Simulation summary

| formula | system | functional | remark | lower bound on log₁₀(r_TiN(100)/r_SiO2) at 250 °C | lower bound on log₁₀(r_TiN(100)/r_SiO2) at 400 °C | lower bound on log₁₀(r_TiN(100)/r_SiO2) at 550 °C | upper limit of log10 of the uptake rate on TiN(100) over that on SiO2 at 250 °C | upper limit of log10 of the uptake rate on TiN(100) over that on SiO2 at 400 °C | upper limit of log10 of the uptake rate on TiN(100) over that on SiO2 at 550 °C |
|---|---|---|---|---|---|---|---|---|---|
| bare TiN(100) versus amorphous SiO2 with 4.1 OH per nm² | initial uptake of MoCl5 after the inhibitor butanethiol (100 Pa; a full layer wherever it stays), precursor at 10 Pa | transition-state theory on r2SCAN+rVV10 (no better than guessing on published processes) | this method missed its lab check on sticking probabilities; first steps on ideal surfaces, not a film's selectivity; one patch of a glass that a learned potential made; the limits are for a further step that takes 1 s or no time; the slab has a lower form; this approach missed its lab check on selectivity; uptake on SiO2 may be too low; uptake on TiN(100) is rough | -19.4 | -16.2 | -15.4 | -15.1 | -12.0 | -10.0 |